DFT results

Compound; Symmetry; System; Theory; Remark; Strain energy [meV atom⁻¹]
ordered Mg0.5Zn0.5O; P3m1; +3% biaxial (0001) strain at constant perpendicular cell length; r2SCAN meta-GGA; doubtful: it includes the strain energy of another functional's geometry; 41.22